Calculated properties

According to r2SCAN with a full core hole, an O atom (neighbours Ga at 1.95 Å (which has 4 O), Ga at 2.00 Å (4 O), In at 2.07 Å (4 O), Zn at 2.11 Å (5 O); 2.44 Å from the defect) at an O vacancy (charge +2; the missing O was bonded to 2 In, 1 Ga and 1 Zn; nearest metals Zn at 2.0 Å, In at 2.4 Å, Ga at 2.6 Å, In at 2.8 Å and Zn at 3.2 Å) in melt-quenched amorphous InGaZnO4 (quench rate 3 K/ps) (spectral broadening 1 eV, measured ZnO peak used as the energy calibration standard) (remark: not checked against measurements; a learned potential made the glass) has an absolute height of the 1st of 2 peaks in the oxygen K-edge absorption spectrum of 1.07 Mb and an O K-edge XANES peak height (absolute cross section, 2nd of 2 peaks) of 0.55 Mb. At the DD-PBE0 level, an O vacancy holding one H in amorphous In-Sn-Zn oxide (In:Sn:Zn = 3:1:2) (mean over sites) (remark: a learned potential made the glass; not checked against measurements; only 6 of 12 sites gave a value; in r2SCAN it would probably ionise first at some sites) shows a min. hopping barrier (single hop), H moving among metals, charge state +1 of 1.28 eV. At the r2SCAN+rVV10//rev-vdW-DF2 level, the splitting of surface-bound MoO2NBr into surface-bound MoO2Br and one nitrogen adatom on the (001) face of beta-Mo2N terminated by molybdenum and nitrogen (remark: the same calculation in rev-vdW-DF2 missed its lab check) shows an activation energy (E_a) relative to the adsorbed reactant state of 0.99 eV. At the DFT-PBEsol level, the band of the Si-Si stretch of SiH3 bonded to Si (mixed with the motion of the slab's own bonds; one mode per cell) at the reacting site after the step Si2H6(g) → Si2H5* + H* (at the two atoms of one dimer (bare Si and bare Si)) on adsorbate-free Si0.25Ge0.75(001)-2×1 (2.5 nm² supercell) (remark: the product may have lower forms) shows a mean bond length ⟨r⟩ of the stretching bonds of 2.357 Å. According to rev-vdW-DF2, the reaction Ni(iPr-dad)2* → Ni(iPr-dad)* + iPr-dad* on Ni/Si-terminated NiSi(111) precovered with 1.3 N(CH3)2 per nm² (1.54 nm² cell, iPr-dad: 1,4-diisopropyl-1,4-diazabutadiene) (remark: this method missed its lab check on clean surfaces' barriers; the barrier may be too high, as the path starts above the reactants' lowest state; DFT didn't follow the whole path) has an activation energy (E_a) relative to the adsorbed reactant state of 0.87 eV. At the r2SCAN+rVV10 level, the band of the bend of OH bonded to two Hf (the highest in wavenumber of 4 such; one mode per cell) at the reacting site before the step O-H* + O-MoO2Cl* → (O)2MoO2* + HCl (earlier: MoO2Cl2 binds at O-H and loses Cl as HCl) on hydroxylated (-111) face of monoclinic-phase HfO2 with singly coordinated OH at 2.3 nm⁻² and bridging OH at 2.3 nm⁻² (1.3 nm² supercell) (remark: not checked against measurements; other bonds also changed, which the equation doesn't show) shows an IR intensity per cell with the field normal to the surface of 0.5 km/mol. At the HSE06 ΔSCF on r2SCAN+rVV10 geometries level, a C atom (in a molecule with no bond to the surface; bonded to 2 H, O and C; one of 3 alike) of intact adsorbed (3-aminopropyl)triethoxysilane on α-cristobalite SiO2(101) with 4.9 single silanols per nm² (coverage 0.61 per nm²) (remark: not checked against measurements) shows a core-level C 1s binding-energy shift (relative to C bonded to 2 H, O and C in gaseous APTES) of 0.37 eV. According to binary-encounter-Bethe (BEB) theory on G0W0 levels//ωB97X-D3(BJ), gaseous GeH(OMe) (name: hydrido(methoxo)germanium) (remark: not checked against measurements) has a total electron ionization cross section at 10 eV of 0.125 Å², a total electron ionization cross section at 12 eV of 0.697 Å², a total electron ionization cross section at 15 eV of 1.77 Å², a total electron ionization cross section at 20 eV of 3.80 Å², a total electron ionization cross section at 30 eV of 6.56 Å² and a total electron ionization cross section at 50 eV of 8.62 Å². According to ωB97X-D3(BJ), gaseous ScH(tBu)2 (name: bis(tert-butyl)hydridoscandium) has a Hirshfeld partial charge on scandium of 0.46 e, a Hirshfeld charge on the terminal H atom bonded to the central Sc of -0.27 e, a least positive Hirshfeld charge on one tert-butyl ligand of -0.11 e and a most positive Hirshfeld charge on one tert-butyl ligand of -0.09 e. According to r2SCAN+rVV10, the etch step (*Si)GeCl3 + *Si-Cl → *Si-*Si + GeCl4(g), where the two that stay were already bonded before the step (GeCl4 leaving, with a neighbour's Cl; once the site has reacted with 2 HCl) on (100) surface of Si0.5Ge0.5 in the 2×1 reconstruction with one Cl at each end of every dimer (initial d(Ge-Cl) = 2.15, 2.16, 2.16 Å and d(Ge-Si) = 2.45 Å at the reacting Ge, 2.45 Å bond broken, cell area 1.22 nm²) (remark: this method missed its lab check on barriers; a higher saddle may lie on the way; includes the strain of a crowded layer; may include the relief of strain in an etched pit; one random arrangement of the alloy; the saddle covers only part of the step) has a reverse activation energy relative to the adsorbed products of 0.19 eV. According to r2SCAN+rVV10, a gain peak (mostly the O-H stretch of hydrogen-bonded OH bonded to two Al; the higher in wavenumber of 2 such) in the infrared difference spectrum (after less before, reacting groups only, field normal to the surface, 20 cm-1 line width) of the step O-SiMe3* + AlMe3 → O-AlMe2* + SiMe4 (earlier: SiMe3(NMe2) binds at O-H and loses NMe2 as HNMe2) on hydroxylated α-Al2O3(0001), with 15.3 bridging OH per nm² (1.4 nm² cell) (remark: not checked against measurements; the product may have lower forms) has an IR band strength gained per cell, quoted for a single line with the same peak height of 71 km/mol. At the r2SCAN+rVV10 level, an MFM capacitor at V = 0 (film: Pca21 ZrO2 (001), both electrodes: Mo (110)) (8 cation planes thick, bcc Mo strained to fit the film, abrupt single-domain model, polarization counted from cubic fluorite, with 1 O added for each outermost cation at its top interface, polarized away from the top interface) (remark: not checked against measurements) shows a fraction of the bulk out-of-plane polarization retained at the center of the film of 93 %.